First-principles data

crystal, symmetry, system, method, remark, result
ordered Cd0.5Zn0.5Se0.5Te0.5, #160, -2.4% biaxial strain parallel to (10-10), DFT (PBE), -, strain energy 7.690 meV/atom; average in-plane stress (tensile positive) -1.844 GPa
CaHf2O5, Cmcm, +0.75% biaxial strain in the (001) plane, MACE-MPA-0 (machine-learned potential), -, strain energy 1.448 meV/atom; average in-plane stress (tensile positive) 2.089 GPa
Sn2CuAg5, #25, "ε_[100] = -1.5%, uniaxial", DFT (PBEsol), doubtful, strain energy 1.500 meV/atom
GeSSe, -, "sheet, -2.4% uniaxial strain in its plane, at right angles to a shortest lattice vector", r2SCAN meta-GGA, -, "strain energy 6.265 meV/atom; σ2D (uniaxial, tensile positive) -2.115 N/m"
SiO2, C2221, +1% biaxial strain in the (001) plane, BKS (force field), -, strain energy 0.585 meV/atom; average in-plane stress (tensile positive) 0.671 GPa
ordered Sc0.5Ga0.5N, #156, "ε_biax = +4.5% in the (11-20) plane, all other strains zero", DFT (PBEsol), -, strain energy 51.08 meV/atom; average in-plane stress (tensile positive) 13.26 GPa
Ti2ZrBa3O9, #99, "ε_[100] = +1.2%, uniaxial", rigid-ion Morse (force field), doubtful, strain energy 1.315 meV/atom; tension-positive uniaxial stress 2.535 GPa
ordered MoS0.5Se1.5, #164, -0.8% biaxial strain parallel to (0001), GFN1-xTB (tight binding), doubtful: it relaxed to a cell whose proportions differ from the given one's by over 8%, strain energy 1.255 meV/atom; average in-plane stress (tensile positive) -1.308 GPa
TiSiO4, #65, "ε_[001] = +2%, uniaxial", rigid-ion Morse (force field), -, strain energy 3.849 meV/atom; tension-positive uniaxial stress 6.463 GPa
WTaN2, #25, -1.5% biaxial strain parallel to (001), MACE-MPA-0 (machine-learned potential), -, strain energy 10.63 meV/atom; average in-plane stress (tensile positive) -11.22 GPa
In4CuAg, #97, "under uniaxial strain of +3% in the [001] direction, other dimensions fixed", DFT (PBEsol), doubtful, strain energy 4.477 meV/atom
Rh3NdC, #221, -0.75% biaxial strain parallel to (001), DFT (PBEsol), -, strain energy 1.688 meV/atom; average in-plane stress (tensile positive) -2.420 GPa